Computed values

4H-SiC, silicon-site niobium (NbSi), 4H polytype, quasi-cubic (k) Si site, charge -1, 2 unpaired electrons by PBEsol (remark: rough, as its electronic state depends on the k-points; sensitive to a small gap between the defect's levels) => minimum principal value of the onsite force-constant tensor Φ<sub>ii</sub> of the niobium atom 12.4 eV/Å², on-site IFC of Nb (intermediate axis) 26.9 eV/Å², on-site force constant of Nb along the stiffest direction 26.9 eV/Å²